Simulation summary

triclinic K6B2AsP3 (P1, no. 1) was studied in HISS (remark: doubtful: it includes the strain energy of another functional's geometry), where its mixing enthalpy with respect to C2/c K3BP2 and C2/c K3BAs2 equals 0.175 meV per atom.